DFT results

With rev-vdW-DF2, we obtain for the reaction CH3C(C)(CH2)NH2* → CH3C(CH2)NH2* + C* on Co(0001) a C–C separation in the transition state of the bond undergoing scission of 2.01 Å, an absolute value of the transition-state imaginary frequency, frozen slab of 184 1/cm, a q_ads(TS), net Bader charge of -0.80 e and a ZPE correction to the forward barrier of -0.05 eV.